First-principles data

## Si dangling bond back-bonded to three O atoms near the SiO$_2$/Si(110) interface, 4.3 Å into the amorphous SiO2 from interface 2, total charge 0, reaction: Si• + HF → Si-F + H
HSE06 + transition-state theory with a kT/h prefactor results
remark: one path at one site in one model; the released atom ends up bonded, not free; may include a change elsewhere in the stack; the reactants have a lower arrangement; not checked against measurements
decadic logarithm of the forward rate constant in 1/s, corrected for zero-point energy, at 125 °C: 8.6
decadic logarithm of the forward rate constant in 1/s, corrected for zero-point energy, at 400 °C: 10.6